Calculated properties

Within DFT (PBEsol), CaZnAl4 in F-43m is found to have a volume per atom of 19.3 A^3/atom.
KRbS in P4_2/mmc was studied in PBEsol+D3, where its volume per atom equals 33.9 A^3/atom.